Computed values

| Compound | Space group | Case | Method | Remark | Result |
|---|---|---|---|---|---|
| ZnTi$_{2}$Sb$_{3}$ | P$\bar{4}$m2, tetragonal | - | PET-OMAD-S (machine-learned potential) | - | volume per atom 19.5 Å³ per atom |
| ordered Cs$_{0.5}$K$_{0.5}$AgTe | P$\bar{3}$m1, trigonal | lattice fixed to that of CsKNa$_{2}$Te$_{2}$ | GGA-PBEsol | - | nearest-neighbor distance averaged over all atoms 3.197 Å; mean distance between the silver site and the 7 closest atoms 3.182 Å |
| Ag$_{2}$MgSiSe$_{4}$ | I$\bar{4}$2m, tetragonal | uniaxially strained by -1.5% along [001] | PET-MAD-S 1.6 (machine-learned potential) | - | strain energy 0.618 meV/atom; uniaxial stress σ (positive in tension) -0.524 GPa |
| TaPt | P4/nmm | -1.5% biaxial strain in the (100) plane | HSE | - | lowest optical phonon frequency at Γ (imaginary shown as negative) 119.5 cm-1 |
| CdAu$_{2}$I$_{4}$ | P$\bar{4}$2m, tetragonal | lattice fixed to that of Ag$_{2}$CdI$_{4}$ | TASK | - | calculated band gap 1.85 eV |
| Pd$_{2}$ZrSr | P4/mmm, tetragonal | - | rev-vdW-DF2 | doubtful | average Fermi velocity 3.980 10⁵ m/s |
| Cu$_{2}$PtLiTi$_{8}$ | C2/m, monoclinic | - | MACE-MPA-0 (machine-learned potential) | - | transverse acoustic velocity v$_{T}$ in polycrystalline form 2.864 km s⁻¹; Debye temperature from elastic constants 383.1 K |
| InNaTe$_{2}$ | P$\bar{3}$m1, trigonal | - | r²SCAN+D3(BJ) | - | calculated band gap 0.70 eV |
| AlAgSiS$_{4}$ | I$\bar{4}$, tetragonal | - | GGA-PBEsol | - | B$_{0}$ 43 GPa |
| PtPdTe$_{10}$ | P$\bar{1}$, triclinic | - | GGA-PBEsol | - | mean density of states in a window of roughly ±0.4 eV centred on E$_{F}$ 0.463 states/eV per atom; VRH shear modulus G 20.46 GPa; aggregate Young's modulus Y (VRH) 53.69 GPa; maximum zone-centre phonon frequency ω$_{max}$ of the modelled cell 163.9 cm-1; energy of mixing ΔE$_{mix}$ (reference states: PtTe$_{5}$ and PdTe$_{5}$, both in space group C2/m) -0.173 meV/atom; isotropic Poisson ratio (VRH) 0.312 |
| Pd3Pb | Pm-3m | - | TPSS | - | mean density of states in a window of roughly ±0.4 eV centred on E$_{F}$ 0.441 states/eV per atom |
| V$_{4}$NbTi | F$\bar{4}$3m, cubic | lattice fixed to that of TiNbCr$_{4}$ | PBEsol+SOC | - | mean density of states in a window of roughly ±0.2 eV centred on E$_{F}$ 1.600 states/eV per atom |